At the r2SCAN+rVV10 level, the (102) surface of HfCuSiAs (P4/nmm) shows a work function φ of 4.28 eV.

According to r²SCAN, the (001) face of Zr<sub>2</sub>Nb<sub>2</sub>C<sub>3</sub> (C2/m) has a work function φ of 3.58 eV.

At the r²SCAN level, the (10-10) face of PdPtBi<sub>2</sub> (P-3m1) shows a work function φ of 4.20 eV.

At the r²SCAN level, the (301) face of NbRuB (Pmma) shows a work function φ of 4.25 eV.

According to r²SCAN, the (110) surface of Heusler Rh2MnGe (Fm-3m) has a work function φ of 4.68 eV.

At the r²SCAN level, the (110) face of Mn<sub>2</sub>Si (I4/mmm) shows a work function φ of 4.26 eV.

At the r²SCAN level, the (017) face of Ba<sub>3</sub>Pt<sub>4</sub>As<sub>4</sub> (Immm) shows a work function φ of 3.47 eV.

At the r2SCAN+rVV10 level, the (310) face of LiSn<sub>4</sub>Se<sub>5</sub> (I4/m) shows a work function φ of 4.57 eV.